formula  space group  theory  result
TiMgTlBr₆  Cc, #9  r2SCAN+U+rVV10  electron mass (along b) 5.9 m_e; electron mass (at 9° from a) 9.0 m_e; electron mass (at 9° from the normal to the ab plane) 12 m_e
zirconium pentatelluride  Cm, #8  r2SCAN+rVV10  electron mass (along b) 0.12 m_e; electron mass (along a) 0.14 m_e; electron mass (normal to the ab plane) 1.1 m_e
CoNaAsO₄  R-3, #148  r2SCAN+U  electron mass (in the ab plane) 0.41 m_e; electron mass (along c) 0.56 m_e
lanthanum gallate  Imma, #74  DFT-r2SCAN  electron mass (along a) 0.41 m_e; electron mass (along b) 0.44 m_e; electron mass (along c) 0.52 m_e